tetragonal Al5 Ru1 W2 (space group P4/mmm, #123), shear strain of +2.25% between the [100] and [001] directions / LDA / density of electronic states g(E) within roughly 0.2 eV on either side of the Fermi level 0.548 states/eV per atom / σ_shear 2.327 GPa
Hf1 Mo1 Te4, ultrathin sheet, keeping the TiMoTe4 lattice / LDA (VWN) (remark: doubtful) / density of electronic states g(E) within roughly 0.2 eV on either side of the Fermi level 0.478 states/eV per atom
cubic elemental selenium (space group Pm-3m, #221), (001) biaxial strain, ε∥ = +3.6%, ε⊥ = 0 / PBE+SOC / density of electronic states g(E) within roughly 0.2 eV on either side of the Fermi level 0.593 states/eV per atom / mean in-plane normal stress in the tension-positive convention 4.454 GPa
monoclinic Co1 Ir1 Mn2 (space group C2/m, #12), pressurized to 5 GPa / PBEsol (remark: not the ground state) / density of electronic states g(E) within roughly 0.2 eV on either side of the Fermi level 1.446 states/eV per atom / average Fermi velocity 2.870 10⁵ m/s / spin polarization around the Fermi energy -9.49 % / largest atomic spin magnetic moment 0.370 μB
alpha-wolfram / LDA / density of electronic states g(E) within roughly 0.2 eV on either side of the Fermi level 0.474 states/eV per atom / average Fermi velocity 8.344 10⁵ m/s / G_VRH 156.9 GPa / Young's modulus E in the Hill approximation 407.3 GPa / elastic modulus C11 560.2 GPa / elastic modulus C12 223.2 GPa; vs experiment: shear modulus = 151.4 GPa (single crystal, maximum over crystal directions), Young's modulus = 400 GPa (bulk), C11 = 501 GPa (bcc, single crystal, 298 K), C12 = 198 GPa (bcc, single crystal, 298 K)
B27 titanium monosilicide, uniaxial strain ε = -1% along [100] / PBE / density of electronic states g(E) within roughly 0.2 eV on either side of the Fermi level 0.308 states/eV per atom / E(ε) − E(0) 0.714 meV per atom / uniaxial stress (tension positive) -1.681 GPa
Ag4CuNiSn2 (space group Pm), -3.6% biaxial strain in the (001) plane / LDA / density of electronic states g(E) within roughly 0.2 eV on either side of the Fermi level 0.382 states/eV per atom
tetragonal K1 La1 O6 Ta2 (space group P4/mmm, #123), keeping the KLaV2O6 lattice / r2SCAN / density of electronic states g(E) within roughly 0.2 eV on either side of the Fermi level 0.247 states/eV per atom
hexagonal Au1 Mg1 (space group P6_3/mmc, #194) / PBEsol / density of electronic states g(E) within roughly 0.2 eV on either side of the Fermi level 0.296 states/eV per atom / average Fermi velocity 10.12 10⁵ m/s
cubic In1 N4 Ti3 (space group Pm-3m, #221) / PBEsol / density of electronic states g(E) within roughly 0.2 eV on either side of the Fermi level 0.461 states/eV per atom
trigonal Ge1 Pb1 (space group P3m1, #156), keeping the SnGe lattice / SCAN / density of electronic states g(E) within roughly 0.2 eV on either side of the Fermi level 0.241 states/eV per atom
cubic Cd1 Li1 Pd1 Sn1 (space group F-43m, #216) / PBEsol / density of electronic states g(E) within roughly 0.2 eV on either side of the Fermi level 0.252 states/eV per atom / average Fermi velocity 10.20 10⁵ m/s / G_VRH 29.21 GPa / Young's modulus E in the Hill approximation 78.75 GPa / elastic modulus C11 100.3 GPa / elastic modulus C12 79.47 GPa
Na2MnCoAs2 (space group P-4m2), +0.8% biaxial strain in the (110) plane / WC (remark: doubtful) / density of electronic states g(E) within roughly 0.2 eV on either side of the Fermi level 0.620 states/eV per atom / spin polarization around the Fermi energy 17.53 % / largest atomic spin magnetic moment 2.744 μB
orthorhombic C1 Hf1 N4 Zr4 (space group Imm2, #44), shear strain of +2.25% between the [100] and [001] directions / PBEsol / density of electronic states g(E) within roughly 0.2 eV on either side of the Fermi level 0.309 states/eV per atom / E(ε) − E(0) 4.294 meV per atom / σ_shear 5.162 GPa
orthorhombic Na1 O6 Sn2 Sr1 (space group Cmmm, #65), keeping the NaSrNb2O6 lattice / PBE (remark: doubtful) / density of electronic states g(E) within roughly 0.2 eV on either side of the Fermi level 0.596 states/eV per atom
CsCl-type CuZr, uniaxial strain ε = +0.8% along [110] / PBEsol / density of electronic states g(E) within roughly 0.2 eV on either side of the Fermi level 1.324 states/eV per atom / average Fermi velocity 3.087 10⁵ m/s / spin polarization around the Fermi energy -3.14 % / largest atomic spin magnetic moment 0.092 μB / E(ε) − E(0) 0.301 meV per atom
tetragonal C2 Ta1 Ti1 (space group P4/mmm, #123) / AM05 / density of electronic states g(E) within roughly 0.2 eV on either side of the Fermi level 0.301 states/eV per atom / average Fermi velocity 6.736 10⁵ m/s
tetragonal Sb1 Te1 Th1 (space group P4/nmm, #129), +1% isotropic strain within the (100) plane / PBEsol (remark: doubtful) / density of electronic states g(E) within roughly 0.2 eV on either side of the Fermi level 0.497 states/eV per atom
cubic Fe7 Ru1 (space group Im-3m, #229) / PBEsol / density of electronic states g(E) within roughly 0.2 eV on either side of the Fermi level 1.030 states/eV per atom / spin polarization around the Fermi energy 42.30 % / largest atomic spin magnetic moment 2.333 μB
delta-tungsten mononitride / AM05 / density of electronic states g(E) within roughly 0.2 eV on either side of the Fermi level 0.497 states/eV per atom / average Fermi velocity 7.248 10⁵ m/s
Hf2Ag (space group I4/mmm), +3% biaxial strain in the (001) plane, other dimensions held / AM05 / density of electronic states g(E) within roughly 0.2 eV on either side of the Fermi level 0.422 states/eV per atom / average Fermi velocity 4.355 10⁵ m/s / E(ε) − E(0) 29.92 meV per atom / mean in-plane normal stress in the tension-positive convention 7.499 GPa
tetragonal Au4 Ti1 (space group I4/m, #87) / LDA (remark: doubtful) / density of electronic states g(E) within roughly 0.2 eV on either side of the Fermi level 0.483 states/eV per atom
GePb3C3Sn (space group Pm) / RPBE / density of electronic states g(E) within roughly 0.2 eV on either side of the Fermi level 0.167 states/eV per atom
orthorhombic Al6 Mo1 Ti1 (space group Cmmm, #65) / PBEsol / density of electronic states g(E) within roughly 0.2 eV on either side of the Fermi level 0.260 states/eV per atom
rhombohedral C1 Nb2 Ti1 (space group R-3m, #166) / LDA / density of electronic states g(E) within roughly 0.2 eV on either side of the Fermi level 1.033 states/eV per atom / average Fermi velocity 2.938 10⁵ m/s
rhombohedral Si7 Sn3 (space group R3m, #160), -3% isotropic strain within the (0001) plane / PBEsol (remark: doubtful) / density of electronic states g(E) within roughly 0.2 eV on either side of the Fermi level 0.115 states/eV per atom
hexagonal Mo1 N2 V1 (space group P-6m2, #187), +1% isotropic strain within the (0001) plane / PBEsol / density of electronic states g(E) within roughly 0.2 eV on either side of the Fermi level 0.545 states/eV per atom / E(ε) − E(0) 3.946 meV per atom / mean in-plane normal stress in the tension-positive convention 6.816 GPa
B2 rhodium aluminide / PBEsol / density of electronic states g(E) within roughly 0.2 eV on either side of the Fermi level 0.259 states/eV per atom / G_VRH 100.4 GPa / Young's modulus E in the Hill approximation 260.3 GPa / elastic modulus C11 315.4 GPa / elastic modulus C12 162.3 GPa / elastic modulus C44 120.3 GPa
orthorhombic Co1 Fe2 Pt1 (space group Cmcm, #63) / WC / density of electronic states g(E) within roughly 0.2 eV on either side of the Fermi level 0.817 states/eV per atom / spin polarization around the Fermi energy -49.14 % / largest atomic spin magnetic moment 2.682 μB
SmLuCl6 (space group P-6) / PBEsol / density of electronic states g(E) within roughly 0.2 eV on either side of the Fermi level 1.073 states/eV per atom / spin polarization around the Fermi energy 99.98 % / largest atomic spin magnetic moment 5.079 μB
Pt4GeSi3 (space group Pm), +1% uniaxial strain along [010] / PBE / density of electronic states g(E) within roughly 0.2 eV on either side of the Fermi level 0.230 states/eV per atom / E(ε) − E(0) 0.682 meV per atom / uniaxial stress (tension positive) 1.274 GPa
monoclinic Cl2 Cu1 F1 V1 (space group P2/m, #10) / LDA (remark: not the ground state) / density of electronic states g(E) within roughly 0.2 eV on either side of the Fermi level 0.543 states/eV per atom / spin polarization around the Fermi energy 99.36 % / largest atomic spin magnetic moment 2.542 μB